monoclinic Ga2O3, O self-interstitial, net spin 1 μB at charge +1 and 0 μB at charge 0 by HSE06 + one-dimensional multiphonon theory (remark: the host also self-traps holes; such values missed their lab check badly, and real capture can be far faster) => σ_p(T = 300 K) for direct multiphonon capture of a hole at a defect of charge 0 2.9e-15 cm², σ_p(T = 150 K) for direct multiphonon capture of a hole at a defect of charge 0 4.6e-15 cm², σ_p(T = 450 K) for direct multiphonon capture of a hole at a defect of charge 0 2.1e-15 cm², hole capture coefficient C_p at 300 K by direct multiphonon capture, initial charge state 0 1.7e-08 cm³/s, thermal activation energy of σ_p near 300 K, hole capture by the defect in charge state 0 -0.02 eV
a single P adatom on Pd(111) by transition-state theory on RPBE with PBEsol's prefactor (remark: the same calculation in r2SCAN+rVV10 missed its lab check on barriers; the slab's magnetism may be an artefact) => per-path rate constant for hopping in the lowest-barrier direction at 25 °C 3.6e+08 s⁻¹, per-path rate constant for hopping in the lowest-barrier direction at 100 °C 2.6e+09 s⁻¹, per-path rate constant for hopping in the lowest-barrier direction at 250 °C 2.4e+10 s⁻¹, per-path rate constant for hopping in the lowest-barrier direction at 400 °C 8.2e+10 s⁻¹
GeO2/Ge(001) interface with a nearby oxygen vacancy, 1.9 Å into the amorphous GeO2 from interface 1, total charge 0, reaction: Ge-Ge + HF → Ge-F + H-Ge by HSE06 + transition-state theory with a kT/h prefactor (remark: one path at one site in one model; the products have a lower arrangement; not checked against measurements) => log10 of the ZPE-corrected reverse rate constant in s⁻¹ at 125 °C -3.3, log10 of the ZPE-corrected reverse rate constant in s⁻¹ at 400 °C 3.6
conversion of surface-bound Ir(N,N′-dimethylacetamidinato)(CO)2 into Ir(CH3NC(CH3)NCH2)(CO)2* and an adsorbed H atom on a (111) iridium surface with 23.0 coadsorbed B atoms per nm², 1.61 nm² cell, Me-amd: N,N'-dimethylacetamidinate by RPBE//rev-vdW-DF2 (remark: the surface itself rearranges; the layer rearranges into a lower form than its reference; the search may have missed a lower arrangement of the layer; it binds differently on the clean surface) => TS energy shift, covered minus clean surface, gas-referenced 0.47 eV
reaction Rh(acac)(cod)* → Rh(cod)* + acac* on Rh(111) precovered with 15.9 Zn per nm², 1.57 nm² cell, acac: acetylacetonate, cod: 1,5-cyclooctadiene by RPBE//rev-vdW-DF2 (remark: it binds differently on the clean surface; the clean surface's value is doubtful) => TS energy shift, covered minus clean surface, gas-referenced 1.03 eV
alpha-Al2O3, Y-Mg pair (Y_Al–Mg_Al), charge -1 by r2SCAN (remark: such values missed their lab check) => initial-state E_B(defective) − E_B(pristine) for O 1s, averaged over 2 atoms 1.5 Å from the defect center -1.24 eV, initial-state shift in O 1s core-electron binding energy (ΔCEBE) from its perfect-crystal value, for a single atom 2.2 Å from the defect center -0.74 eV, initial-state shift in O 1s core-electron binding energy (ΔCEBE) from its perfect-crystal value, for a single atom 2.5 Å from the defect center -0.66 eV, initial-state shift in O 1s core-electron binding energy (ΔCEBE) from its perfect-crystal value, for a single atom 2.6 Å from the defect center -0.99 eV, initial-state shift in O 1s core-electron binding energy (ΔCEBE) from its perfect-crystal value, for a single atom 2.7 Å from the defect center -0.63 eV, initial-state shift in O 1s core-electron binding energy (ΔCEBE) from its perfect-crystal value, for a single atom 3.0 Å from the defect center -1.07 eV
CaO (Fm-3m), in shear on (111) along [11-2], other stresses relaxed by r2SCAN (remark: past the first instability in r2SCAN) => stiffness of the softest long-wavelength acoustic mode at a shear strain of 21% 25.5 GPa, stiffness of the softest long-wavelength acoustic mode at a shear strain of 35% -5.2 GPa
amorphous SiO2 with 4.1 OH/nm², band of the Hf-O stretch of OH bonded to Hf (the lower in wavenumber of 2 such; one mode per cell) at the reacting site before the step O-H* + O-Hf(OH)3* → (O)2Hf(OH)2* + H2O (earlier: HfCl4 binds at O-H and loses Cl as HCl, then H2O replaces the grafted group's Cl with OH, releasing HCl (three times)), 1.5 nm² cell by rev-vdW-DF2 (remark: one small patch, and a learned potential made the glass) => bond length averaged over the stretching bonds 2.014 Å
a-SiC:H (42 at.% H, Si40C44H60), reaction Si-C + CH3OH → Si-OCH3 + H-C of one molecule with one Si-C bond, at one 1.89 Å bond picked as typical, with the attacked Si bonded to 4 C, and the leaving C to 2 H and 2 Si at angles of 105°, 107° and 115° to the bond, in the product by r²SCAN+rVV10 (remark: the glass is a bond-switching model; other bonds change too) => net atomic charge on the attacked Si (Bader) 2.81 e, net Bader charge on the departing C -0.53 e, partial charge (Bader) on the molecule's O -1.44 e, Bader charge on the transferred H atom -0.04 e
Si(001)-(2×1) with no spectator adsorbates around the reaction site, reaction SnCl3* → SnCl2* + Cl* (decomposition of an adsorbed fragment; the group's Cl moves to a surface Si atom that is three or more bonds from its site, and its Sn atom bonds to a surface Si atom that is three or more bonds from its site) at the two atoms of one dimer (Si-SnCl3 and Si-Cl), 2.36 nm² cell by r²SCAN+rVV10 (remark: this method missed its lab check on barriers; a higher saddle may lie on the way; may be too high, as neighbouring dimers tilt alike at a saddle; the saddle covers only a later part of the step; the saddle covers only part of the step; the surface rearranged as it relaxed) => reverse barrier 0.01 eV
Pt (Fm-3m), A step (close-packed, with a square microfacet) on the (111) surface, unreconstructed, one layer high, from the vicinal (112) surface with terraces 6.4 Å wide by r²SCAN+rVV10 on rescaled PBEsol geometries (remark: such dipoles came out smaller than the few measured ones) => electric dipole moment of one repeat length of step (positive for work function change ΔΦ < 0) 0.072 D
cubic diamond (C), nitrogen-vacancy (NV) center (Vac_C–N_C), charge 0, spin 1/2, about Cs symmetry, nucleus: C with 4 C at 1.54 to 1.56 Å, 2.43 Å from the atom with the most spin, mean of 2 alike by DD-PBE0 on HSE06 geometries (remark: may be spin-contaminated) => ¹³C isotropic hyperfine parameter a_iso 30.5 MHz, ¹³C anisotropic hyperfine parameter b (A∥ = a + 2b) 4.63 MHz, spin density integrated over the atom's Voronoi cell 0.035 electrons
monoclinic ZrO2, Sc-C pair (Sc_Zr–C_O), charge +1, spin 1, on the O site with 3 Zr at a mean 2.09 Å, about C1 symmetry, nucleus: Sc with 6 O at 2.03 to 2.22 Å and 1 C at 2.37 Å, part of the defect, 2.37 Å from the atom with the most spin by HSE06 (remark: transition-metal guests' couplings missed their lab check) => ⁴⁵Sc principal hyperfine coupling constant (smallest in magnitude) 3.90 MHz, principal ⁴⁵Sc hyperfine coupling constant (second largest in magnitude) -11.8 MHz, largest-magnitude principal value of the ⁴⁵Sc hyperfine tensor -14.6 MHz, ⁴⁵Sc contact hyperfine coupling due to core spin polarization -5.30 MHz
OH⁻-induced splitting of GeH2F-SiH3 (SiGe model cluster) at its Ge–Si bond under aqueous conditions, 3 further explicit waters, etchant at 1 mol/L, associative path by DLPNO-CCSD(T)/CBS//B3LYP-D4 plus ωB97M-V/SMD solvation (remark: this method missed its lab check; the change with temperature is unreliable; ωB97M-V's barriers for Ge and SiGe are far above those from measured etch rates) => lg(k/s⁻¹) per bond from Eyring theory at 80 °C and c(etchant) = 1 mol/L -3.3
a-Sc2O3, one triplet O2 molecule by rev-vdW-DF2 on r²SCAN+rVV10 geometries (remark: not checked against measurements; a learned potential made the glass; the search can miss sites where the gas takes an electron or reacts; for the intact gas, which may also react with the glass; may be too low, as a cell with no path isn't counted; in some cells what the saddle joins is unconfirmed, or the gas is partly an ion, which semilocal DFT favours, or some of the gas's spin passes to the glass, or a lower path may be missing, or the top is approximate, as no saddle converged, or one of the path's saddles is unconfirmed, so the barrier may be too low) => median E_a for permeation (highest transition state on the easiest route through the glass vs. the free gas, n = 4 cells) 3.67 eV, activation energy for diffusion, from the most stable site to the top of the easiest path through the glass (median of 4 cells) 2.52 eV
In-Ga-Zn oxide (amorphous, 2:3:1 metal atomic ratio), 13 non-hydroxyl O atoms (those within 4 Å of the defect) at interstitial H (charge +1; as a hydroxyl; nearest metals Ga at 2.5 Å, In at 2.7 Å, In at 2.9 Å, Zn at 3.1 Å and Ga at 3.1 Å) by r2SCAN (remark: not checked against measurements; a learned potential made the glass; without the cell's charged background, about 0.2 eV higher per unit of positive charge) => mean O 1s ΔBE (initial state, same atoms, defective minus defect-free) 0.15 eV
bare Ru(0001) surface, band of the rock of CH3 bonded to Ga (the higher in wavenumber of 2 such; one mode per cell) at the reacting site after the step GaMe3 → GaMe2* + Me*, 1.0 nm² cell by rev-vdW-DF2 (remark: not checked against measurements; the product may have lower forms) => IR intensity per cell with the field normal to the surface 26 km/mol
SiH4 adsorbed on Si-terminated TaSi2(10-12) precovered with 7.9 Br per nm², 1.53 nm² cell by r²SCAN+rVV10//rev-vdW-DF2 (remark: the same calculation in rev-vdW-DF2 missed its lab check on clean surfaces; the surface itself rearranges; it may split as it lands; the layer has a lower arrangement that the search missed; may include a further rebuilding of the surface) => E_ads (negative if bound) -0.20 eV
CuAl2 (I4/mcm), Os diffusion by exchange with a vacancy, on Al's site, paired with a vacancy of Al, rich limits set by the pure elements or spontaneous vacancies, ignoring other compounds by optB86b-vdW on r²SCAN geometries (remark: the same calculation in r2SCAN missed its lab check; diffusion in real samples may be far faster) => Q with thermal equilibrium vacancies (Cu-rich limit) 1.93 eV, Q with thermal equilibrium vacancies (Al-rich limit) 2.18 eV
cubic GaP, Sn substituting for P, charge +1, spin 1, about C3v symmetry, nucleus: Ga with 3 P at 2.35 Å and 1 Sn at 2.53 Å, 2.53 Å from the atom with the most spin by HSE06 (remark: the ground state is unsure; rough, as it's sensitive to the k-mesh; the isotropic part lacks core polarization) => smallest-magnitude principal value of the ⁶⁹Ga hyperfine tensor -48.1 MHz, intermediate-magnitude principal value of the ⁶⁹Ga hyperfine tensor -48.1 MHz, largest-magnitude principal value of the ⁶⁹Ga hyperfine tensor -53.3 MHz
Hf atom inserted into amorphous TiSi, relaxed from the largest voids, mean over sites by RPBE on r²SCAN geometries (remark: the same calculation in r2SCAN missed its lab check; a learned potential made the glass; single hops understate the barrier to diffusion) => smallest single-jump activation barrier 1.90 eV, solution energy at the saddle point of the lowest-barrier hop, relative to bulk Hf 1.72 eV
indium gallium oxide (amorphous, 1 In per 1 Ga), O atom (neighbours Ga at 1.96 Å (which has 5 O), In at 2.15 Å (5 O), In at 2.21 Å (4 O), In at 2.31 Å (6 O); 2.65 Å from the defect) at an O vacancy holding one H (charge +1; as H on metal; the missing O was bonded to 2 In and 1 Ga; nearest metals Ga at 1.7 Å, In at 2.2 Å, In at 2.3 Å, In at 3.6 Å and In at 3.7 Å) by HSE06 ΔSCF on r²SCAN geometries (remark: not checked against measurements; a learned potential made the glass; without the cell's charged background, about 0.2 eV higher per unit of positive charge) => O 1s BE shift vs. mean O BE of the defect-free film 0.94 eV
4H-SiC, F-B pair (F_i–B_C), 4H polytype, charge -1, spin 1/2, on the quasi-cubic site of C, about Cs symmetry, nucleus: C with 4 Si at 1.86 to 1.93 Å, 4.49 Å from the atom with the most spin by r²SCAN on HSE06 geometries (remark: this charge is never the stable one) => spin density integrated over the atom's Voronoi cell 0.015 electrons
Ir-substituted C54-TiSi2(131) (one Ti site, 4.6 Å below the Si/Ti-terminated surface), axes a < b < c by rev-vdW-DF2 => height h of Ir above the top atoms of the bare surface -4.61 Å, Ir off-centering distance 0.02 Å, nearest-neighbor Ir–Si distance 2.54 Å, QTAIM charge of Ir -1.21 e, greatest distance moved by a host atom 0.25 Å
In-Ga-Zn oxide (amorphous, 3:2:1 metal atomic ratio), O atom (neighbours Ga at 1.96 Å (which has 5 O), In at 2.02 Å (5 O), In at 2.09 Å (6 O)), defect-free, quenched sample 1, 1 eV broadening, energy scale calibrated to ZnO's measured peak by LAK with a full core hole on r²SCAN geometries (remark: not checked against measurements; a learned potential made the glass) => peak absorption cross section at the oxygen K edge (1st peak out of 3) 0.70 Mb, O K-edge absorption cross section at the 2nd of 3 peaks 0.72 Mb, O K-edge XANES peak cross-section (peak 3 of 3) 0.79 Mb
cubic Y2O3, Zr-Ge pair (Zr_Y–Ge_Y), charge +1, spin 1/2, on the Y site with 6 O at a mean 2.28 Å and the Y site with 6 O at a mean 2.28 Å, about C1 symmetry, nucleus: Ge with 3 O at 1.84 to 1.90 Å, part of the defect and with the most spin by r²SCAN on HSE06 geometries (remark: this charge is never the stable one) => C_Q(⁷³Ge) -17.8 MHz, spin density integrated over the atom's Voronoi cell 0.469 electrons
reaction SiI2OC(CH3)(CHC(CH3)(O))* → SiIOC(CH3)(CHC(CH3)(O))* + I* on Sc/Si-terminated ScSi(010) (axes c < a < b) by rev-vdW-DF2 (remark: further bonds break past the saddle) => Si–I distance in the transition state, breaking bond 3.26 Å, absolute value of the transition-state imaginary frequency, frozen slab 32 cm-1, Bader charge on the adsorbate in the transition state (net) -2.13 e, zero-point energy correction to the forward activation energy -0.01 eV
Mo(110), with half a layer of O in threefold hollows (2×1), surface Mo atom (bonded to O and 10 Mo, and to N of the adsorbate; 0.9 Å below the adsorbate-free surface's top heavy atom) beside the adsorbed product of the step SiH3(NiPr2) → SiH3* + NiPr2*, coverage 0.89 per nm² by r²SCAN ΔSCF on r²SCAN+rVV10 geometries (remark: its lab check passed, but had no case like this; the product may have lower forms) => Mo 3d5/2 binding energy (referenced to the Fermi level, calibrated to one measured line) 228.24 eV, Mo 3d5/2 CLS relative to the substrate component 0.34 eV, Mo 3d5/2 XPS shift due to initial-state effects, measured from the substrate's own peak 0.45 eV, screening component of the substrate-referenced molybdenum 3d5/2 binding-energy shift -0.11 eV
tetragonal (P42/nmc) phase of ZrO2 doped with Ga on 12.5% of cation sites, with 3.12% of the O sites vacant for charge compensation, clamped to the polar phase's (111) plane at 0% biaxial strain, in its own lowest orientation, one quasi-random Zr28Ga4O62 cell by r²SCAN+rVV10 (remark: the tetragonal cell is distorted, and is tetragonal only on average) => Born effective charge Z* of Ga (average) 3.28 e, Born effective charge Z* of Zr (average) 5.33 e, Born effective charge Z* of O (average) -2.62 e
a single Au adatom at an A step (with a square microfacet) of Ag(111) by RPBE (remark: the same calculation in r2SCAN+rVV10 missed its lab check on barriers) => migration barrier on the upper terrace, by hopping 0.077 eV, barrier to adatom hopping along the ascending step edge, on the lower terrace side 0.275 eV, hopping barrier for interlayer transport down the step, measured from the upper-edge site 0.292 eV, saddle-point energy for hopping down the step relative to the terrace-diffusion saddle point 0.141 eV, downhill exchange barrier at the step, from the upper edge 0.248 eV, Ehrlich-Schwoebel (ES) barrier, exchange mechanism, as descent saddle minus terrace saddle 0.097 eV
m-HfO2, Fe substituting for Hf, charge -2, 4 unpaired electrons, no free-carrier scattering, 1e20 defects/cm³, 300 K, relaxation-time approximation by r²SCAN + T-matrix and Boltzmann transport (remark: this method missed its lab check on dopants that give free carriers; the defect's scattering is probably a little low; leaves out scattering by the defect's spin or reorientation; the host's anharmonic force constants fit less well than usual) => frequency below which phonons carry 50% of the heat 2.2 THz, phonon mean free path (MFP) at which cumulative κ reaches 50% of the total 38 nm
β-Si3N4(0001) with 6.0 NH2 and 6.0 NH per nm², band of the Si-N stretch of NH2 bonded to Si (one mode per cell) at the reacting site after the step N-Hf(NH2)(NMe2)2* + NH3 → N-Hf(NH2)2(NMe2)* + HNMe2 (earlier: Hf(NMe2)4 binds at N-H and loses NMe2 as HNMe2, then NH3 replaces the grafted group's NMe2 with NH2, releasing HNMe2), 1.5 nm² cell by r²SCAN+rVV10 (remark: the product may have lower forms) => bond length averaged over the stretching bonds 1.710 Å, longitudinal interatomic force constant (Cartesian IFC) of the bond 21.7 eV/Å²